With RPBE + transition-state theory with r2SCAN vibrations, we obtain for a Si(i) center in RhSi (space group #62) (remark: the same calculation in r2SCAN missed its lab check on diffusion in compounds) a log10 of the defect's own diffusion coefficient in cm²/s at 300 °C (along b) of -6.1.
With harmonic transition-state theory on r2SCAN+rVV10//rev-vdW-DF2, we obtain for *H2O + *F → *HF + *OH on Mo(321) (remark: the same calculation in rev-vdW-DF2 missed its lab check on barriers) a log10 of the forward rate constant in s⁻¹ (200 °C, per site at unit coverages) of 5.9, a log10 of the forward rate constant in s⁻¹ (300 °C, per site at unit coverages) of 7.0, a log10 of the forward rate constant in s⁻¹ (400 °C, per site at unit coverages) of 7.7 and a log10 of the backward rate constant in s⁻¹ (300 °C, per site at unit coverages) of 10.4.
Calculations on interstitial H next to interstitial O in hexagonal La2O3 (space group P-3m1) (charge +1, on the O site with 6 La at 2.73 Å) with r2SCAN (remark: such values missed their lab check) yield an initial-state O 1s binding-energy shift from the perfect crystal (one atom 1.4 Å from the defect's centre) of 2.49 eV, an initial-state O 1s binding-energy shift from the perfect crystal (one atom 1.8 Å from the defect's centre) of 0.18 eV, an initial-state O 1s binding-energy shift from the perfect crystal (one atom 2.1 Å from the defect's centre) of 1.95 eV, an initial-state O 1s binding-energy shift from the perfect crystal (one atom 2.8 Å from the defect's centre) of 2.54 eV, an initial-state O 1s binding-energy shift from the perfect crystal (one atom 3.1 Å from the defect's centre) of 0.14 eV and an initial-state O 1s binding-energy shift from the perfect crystal (one atom 3.6 Å from the defect's centre) of 0.20 eV.
Calculations on a nearest-neighbor v(O)–v(O) pair in baddeleyite (O2Zr) (charge -1, spin 1/2, on the O site with 4 Zr at a mean 2.21 Å and the O site with 4 Zr at a mean 2.21 Å, about Ci symmetry, nucleus: Zr with 5 O at 2.06 to 2.26 Å, with the most spin, mean of 2 alike) with r2SCAN on HSE06 geometries yield a net spin on the atom (in its Voronoi cell) of 0.281 electrons.
Calculations on an O atom (bonded to 1 In and 2 Zn at 1.87 to 2.03 Å) in amorphous InGaZnO4 generated with a cooling rate of 270 K/ps (no defects, quench #3) with r2SCAN (remark: such values missed their lab check; a learned potential made the glass; the sign means little, as η is near 1) yield a quadrupole coupling C_Q of ¹⁷O of 4.22 MHz and a field-gradient asymmetry η of 0.95.
Calculations on the etch step *HfCl3 + HF(g) → *HfCl3-F + H (on 1 O) (HF splitting its H-F bond) on chlorinated monoclinic HfO2(-111) bearing 2.3 terminal Cl nm⁻² and 6.9 bridging Cl nm⁻² (in-plane supercell area: 1.31 nm2) with transition-state theory on r2SCAN+rVV10 (remark: not checked against measurements; includes the strain of a crowded layer) yield a log10 of the rate of crossing the barrier in s⁻¹ (from the gas at 1 Torr, per free site, 25 °C) of -8.5, a log10 of the rate of crossing the barrier in s⁻¹ (from the gas at 1 Torr, per free site, 250 °C) of -3.9, a log10 of the rate of crossing the barrier in s⁻¹ (from the gas at 1 Torr, per free site, 600 °C) of -1.4, a log10 of the rate constant of crossing the barrier in s⁻¹ (from the adsorbed state, 25 °C) of -4.6, a log10 of the rate constant of crossing the barrier in s⁻¹ (from the adsorbed state, 250 °C) of 2.4 and a log10 of the rate constant of crossing the barrier in s⁻¹ (from the adsorbed state, 600 °C) of 6.0.
Calculations on tetragonal (P4mm) BaTiO3(001) sandwiched between short-circuited Pt(001) electrodes (17 cation planes thick, ending in TiO2, fcc Pt strained to fit the film, abrupt single-domain model, at the interface that the polarization points toward) with r2SCAN+rVV10 (remark: not checked against measurements) yield an areal density of contacts from the film's O to the electrode's Pt of 12.7 per nm², a shortest length of contacts from the film's O to the electrode's Pt of 2.14 Å, a mean length of contacts from the film's O to the electrode's Pt of 2.14 Å, an areal density of contacts from the film's Ti to the electrode's Pt of 25.4 per nm², a shortest length of contacts from the film's Ti to the electrode's Pt of 2.83 Å and a mean length of contacts from the film's Ti to the electrode's Pt of 2.83 Å.
With PBE0-D3(BJ)//ωB97X-D3(BJ), we obtain for the ionizing collision of an electron with a free PO2F molecule producing POF + O⁺ + 2e (remark: not checked against measurements) a thermochemical threshold energy at 0 K of 18.50 eV.
Calculations on the band of the symmetric C-H stretch of CH3 bonded to Si (2 modes per cell) at the reacting site before the step O-H* + O-SiMe2(NMe2)* → (O)2SiMe2* + HNMe2 (earlier: SiMe2(NMe2)2 binds at O-H and loses NMe2 as HNMe2) on a-SiO2 with 4.1 surface OH sites per nm² (slab model with a cell area of 1.5 nm²) with r2SCAN+rVV10 (remark: such values missed their lab check in r2SCAN+rVV10; one small patch, and a learned potential made the glass) yield a harmonic wavenumber (intensity-weighted mean) of 3014 cm-1, an anharmonic wavenumber (Morse estimate) of 2882 cm-1 and a harmonic wavenumber with D in place of H of 2166 cm-1.
Calculations on the SiClF3* → SiClF2* + F* step on the Si-terminated IrSi(011) slab (axes b < a < c) with RPBE//rev-vdW-DF2 (remark: not checked against measurements) yield a reaction energy (each species adsorbed separately) of -1.13 eV.
With HSE06-D3(BJ)//r2SCAN+rVV10, we obtain for the etch step *Al + *OH + HCl(g) → *Al-Cl + H2O(g) (HCl turning OH into H2O) on amorphous Al2O3 with 7.2 OH per nm² (1.11 nm² cell) (remark: not checked against measurements; one patch of a glass that a learned potential made; the surface is metastable, as it has a lower form) a reaction energy (from the separated reactants to the separated products) of -0.54 eV, a reaction energy (from the separated reactants to the adsorbed products, before desorption) of -0.81 eV and a desorption energy of the gaseous product of 0.28 eV.
Calculations on a free-standing (110) slab, 1.36 nm thick, of Si2W (space group #139) (6 atomic layers thick, [1-1-1] transport direction, T = 300 K) with PBEsol on rescaled r2SCAN geometries (remark: not checked against measurements) yield a ballistic conductance per width of 8.34 G₀/nm, a ballistic conductance per cross-sectional area of 0.474 ×10¹⁵ S/m², a ratio to the bulk's ballistic conductance per area of 2.83 and a ratio to the bulk's conductivity (at the same constant relaxation time) of 1.31.
With LAK, we obtain for FeB-type SiTi (remark: not checked against measurements) a ballistic conductance per area (across the (001) plane) of 0.224 ×10¹⁵ S/m², a ballistic conductance per area (across the (100) plane) of 0.230 ×10¹⁵ S/m², a ballistic conductance per area (across the (010) plane) of 0.246 ×10¹⁵ S/m², a ballistic conductance per area (across the (110) plane) of 0.240 ×10¹⁵ S/m², a ballistic conductance per area (across the (101) plane) of 0.232 ×10¹⁵ S/m² and a ballistic conductance per area (across the (011) plane) of 0.243 ×10¹⁵ S/m².
Calculations on the MoSi2(10-11) surface reaction CH3CH2CH2CH3* → CH3CH2CH2CH2* + H* (hexagonal crystal structure, Si-terminated slab) with r2SCAN+rVV10//rev-vdW-DF2 (remark: not checked against measurements) yield a reaction energy (each species adsorbed separately) of -0.49 eV.
With dielectric-dependent range-separated hybrid r2SCAN, we obtain for Sn on Bi's site in free-standing monolayer BiOCl a most stable charge with Fermi level in mid gap of 1 e, a highest stable charge of 1 e and a lowest stable charge of -1 e.
With PW6B95-D3(BJ)//ωB97X-D3(BJ), we obtain for the gas-phase reaction HCl + SiH(NH2)3 → H2 + SiCl(NH2)3 (second reactant: a molecular model of a hydride on nitride; surface modeled: silicon nitride) (remark: not checked against measurements) a reaction enthalpy at 298 K of -105.2 kJ/mol.
Calculations on wurtzite ZnO doped with 25% Cd on the cation sites (cell relaxed to zero stress, single Zn36Cd12O48 SQS, all units switched together via the layered hexagonal phase) with r2SCAN+rVV10 yield a mean travel of the anions relative to the cations of 1.246 Å and an effective charge of an anion over its travel of -2.00 e.
Calculations on the reaction Ni(acac)* + H* → Ni* + Hacac* on Al/Ni-terminated NiAl(110) (Hacac: acetylacetone (enol), acac: acetylacetonate) with rev-vdW-DF2 (remark: the saddle is only one stage's, and another may be higher; DFT didn't follow the whole path) yield a Ni-O distance in the transition state (breaking bond) of 2.02 Å, a O-H distance in the transition state (forming bond) of 1.22 Å, a magnitude of the transition state's imaginary frequency (rigid slab) of 1249 cm-1, a net Bader charge on the adsorbate in the transition state of -1.12 e and a zero-point correction to the forward barrier of -0.09 eV.
With ωB97X-D3(BJ), we obtain for gaseous ZrS⁻ (doublet, anion of: zirconium monosulfide) a Hirshfeld charge on the Zr atom of -0.38 e, a Hirshfeld charge on the S atom of -0.62 e, a Hirshfeld spin population on the Zr atom of 1.02 and a Hirshfeld spin population on the S atom of -0.02.
Calculations on the gas-phase dissociative ionization e⁻ + Ga(SH) → Ga + SH⁺ + 2 e⁻ with B2GP-PLYP-D3(BJ)//ωB97X-D3(BJ) (remark: not checked against measurements) yield a thermochemical threshold energy at 0 K of 13.85 eV.
Calculations on MoCl5 adsorbed on H/Si(100)-(2×1) at one H per dimer atom (1.18 nm² periodic slab model) with transition-state theory on r2SCAN+rVV10 (remark: not checked against measurements) yield a Arrhenius activation energy of molecular desorption (250 °C) of 0.64 eV, a log10 of the prefactor of molecular desorption in s⁻¹ (250 °C) of 16.5, a log10 of the rate constant of molecular desorption in s⁻¹ (150 °C) of 8.9, a log10 of the rate constant of molecular desorption in s⁻¹ (250 °C) of 10.4, a log10 of the rate constant of molecular desorption in s⁻¹ (350 °C) of 11.3 and a log10 of the rate constant of molecular desorption in s⁻¹ (450 °C) of 12.0.
Calculations on a free-standing 0.44 nm diameter [010] nanowire of TiSi2 (space group Fddd) (with a the shortest axis and c the longest, 9 atoms per repeat, as Ti3Si6) with r2SCAN (remark: not checked against measurements; partly reconstructed from the ideal cut; magnetic here, unlike the bulk, perhaps spuriously) yield an excess energy over the bulk crystal (0 K) of 1.417 eV/atom and an excess energy per nominal surface area (0 K) of 1.79 J/m².
With RPBE//r2SCAN+rVV10, we obtain for the ligand transfer F* + SiCl4 → Cl* + SiFCl3, which hands Cl to a top La atom (originally bonded to 9 F; already with 2 Cl in place of as many F) on (0001) LaF3 surface (in-plane supercell area: 1.33 nm2) (remark: r2SCAN+rVV10 missed its lab check on barriers; a higher saddle may lie on the way; other bonds change too) an activation barrier (from the adsorbed state) of 0.99 eV, a transition-state energy (relative to the separated reactants) of 1.39 eV, a reverse barrier (from the adsorbed products) of 1.43 eV and an overall barrier (largest rise from any state to a later one, desorption included) of 1.39 eV.
Calculations on w-Zn0.67Mg0.33O containing uncompensated V_O at 4.17% of the O sites (fully relaxed, single Zn32Mg16O46 SQS, single domain) with PBEsol (remark: not checked against measurements) yield a piezoelectric constant e33 of 1.35 C/m², a piezoelectric constant e31 of -0.56 C/m², a piezoelectric constant e15 of -0.39 C/m² and a piezoelectric constant e31,f of a clamped film of -1.29 C/m².